Simulation summary

compound  symmetry  case  functional  remark  result
Au$_{5}$Ag$_{2}$  C2/c, #15  (001) surface, 14.9 Å film  EAM (force field)  -  surface energy 1.17 J/m2
Ni$_{2}$Al$_{9}$  P2$_{1}$/c, #14  point defect Al$_{Ni}^{×}$, 44-atom cell, Al-rich  DFT (LDA)  doubtful: it includes the strain energy of another functional's geometry  formation energy 0.93 eV